Computed values

* K2RuBr6 (space group C2/m), (110) surface, 11.7 Å film: DFT (r2SCAN) magnetic moment 0.22 μ_B/atom
* Mg3ZnCd2S4Se2 (space group No. 1): DFT (PBEsol) formation energy -1.00 eV/atom
* Zr6CN2(10-10) surface (space group No. 162), 19.6 Å thick: DFT (r2SCAN) WF 3.06 eV
* AlB2-type yttrium disilicide, Ir_{Si} center, 6.25% Ir doping: hybrid DFT (HSE06) electronic density of states near the Fermi level (within about 0.4 eV) 0.348 states/eV per atom
* Pb4S2SeTe (space group No. 2), I_{Te} center, sublattice concentration 1/4: DFT (r2SCAN) unit-cell edge length a 4.346 angstrom, b-axis length 7.614 angstrom, c lattice constant 15.18 angstrom, avg. dopant–NN distance (6 neighbors) 3.374 angstrom, volume change per atom 0.917 %
* KNaCu2Te2 (space group No. 164): hybrid DFT (HSE06) calculated band gap 1.58 eV
* palladium diselenide (space group No. 205): DFT (LDA) calculated highest occupied to lowest unoccupied eigenvalue gap 0.000 eV
* Z phase (NbCrN), Hf_{Nb} center, sublattice concentration 1/8: SOGGA electronic density of states near the Fermi level (within about 0.4 eV) 0.383 states/eV per atom
* Mo2As3(100) surface (space group No. 11), 12.0 Å thick: hybrid DFT (HSE06) electronic density of states near the Fermi level (within about 0.2 eV) 0.181 states/eV per atom
* BaCuSe2 (space group No. 129): rev-vdW-DF2 electronic density of states near the Fermi level (within about 0.2 eV) 0.361 states/eV per atom
* Ca2Ir2InSn3(010) surface (space group No. 8), 10.8 Å thick: DFT (r2SCAN) electronic density of states near the Fermi level (within about 0.2 eV) 0.551 states/eV per atom
* Mo2SSe2Te (space group No. 12): r2SCAN+D3(BJ) hole conductivity effective mass (directional harmonic mean) 1.122 m_e
* MoPd4 (space group No. 87): DFT (PBEsol) electronic density of states near the Fermi level (within about 0.4 eV) 0.787 states/eV per atom
* LaAlGeO5 (space group No. 15): OFR2 electron effective mass 0.41 m_e
* Rb2VCl3F (space group No. 71): DFT (r2SCAN) (remark: not the ground state; doubtful) electron effective mass 1.01 m_e
* TaCuGe2 (space group P4/nmm), neutral Ta vacancy, 32-atom cell: r2SCAN+SOC electronic density of states near the Fermi level (within about 0.4 eV) 0.252 states/eV per atom